Simulation summary

[DFT (LDA)] C11b tungsten silicide, (1 1 0) slab, slab thickness = 11.4 Å (remark: doubtful: it includes the strain energy of another functional's geometry): γ_surf = 2.61 J/m2